Crystal  System  Functional  Remark  Spontaneous polarization normal to (0001) (counted from the layered hexagonal structure) [μC/cm²]
bulk wz-Al0.67Sc0.33N  ordered alloy with zigzag chains of the rarer cation, at +2% biaxial strain in its (0001) plane  r2SCAN+rVV10  not checked against measurements  91.0
bulk wurtzite ZnO  stress-free  r2SCAN+rVV10  not checked against measurements  85.2